Calculated properties

LAK on r2SCAN geometries gives an In atom (neighbours O at 2.06, 2.07, 2.09, 2.18 and 2.46 Å; nearest metal In at 3.15 Å; 2.09 Å from the defect) at an O vacancy (charge +1; the missing O was bonded to 2 In and 1 Ga; nearest metals In at 2.0 Å, In at 2.1 Å, Ga at 2.3 Å, Ga at 3.5 Å and In at 3.8 Å) in InGaZnO₄ (amorphous, quench rate = 270 K/ps) (remark: not checked against measurements; a learned potential made the glass; the isotropic part lacks core polarization; this form is never the stable one in HSE06) an A_iso(¹¹⁵In) of 170 MHz, a principal value of A(¹¹⁵In) with the smallest magnitude of 160 MHz, an A_mid(¹¹⁵In) (hyperfine principal value of intermediate magnitude) of 161 MHz and a ¹¹⁵In hyperfine coupling tensor principal component (largest in magnitude) of 189 MHz.

ωB97M-V//r2SCAN+rVV10 gives AlMe3 adsorbed on β-Si3N4(0001) with 6.0 OH and 6.0 NH per nm² (coverage 0.67 per nm², intact) (remark: not checked against measurements; counts from the monomer, though the vapour can be largely dimers; the surface is metastable, as it has a lower form) an adsorption energy (negative if bound) of -1.18 eV.

rev-vdW-DF2 predicts that the reaction MoCl* → Mo* + Cl* on Si-terminated tetragonal MoSi2(112) precovered with 7.3 Si per nm² (1.24 nm² cell) (remark: this method missed its lab check on clean surfaces' barriers; the saddle has no imaginary mode on a rigid slab; the surface itself rearranges; the layer rearranges into a higher form than its reference, and a lower one may exist; the search may have missed a lower arrangement of the layer) has a transition-state energy relative to that on the clean surface, both referenced to the gas phase of -0.88 eV.

HSE06 gives an O vacancy in amorphous In-Ga-Zn oxide (In:Ga:Zn = 1:3:2) (168-atom sample no. 3, Fermi level at the conduction band minimum, against ½O2) (remark: a learned potential made the glass; not checked against measurements) a lowest defect formation energy over all sites, charge state +2 of 2.97 eV and a lowest defect formation energy over all sites, charge state 0 of 2.35 eV.